Formula & Space group & Functional & Remark & Formation enthalpy [eV atom⁻¹] \\
\hline
zinc niobium fluoride (ZnNbF₆) & P312 & rSCAN & doubtful: it includes the strain energy of another functional's geometry & -2.95 \\